RPBE+D3 run on GaAlCdTe4 (I-4) finished: volume = 32.8 Å³ per atom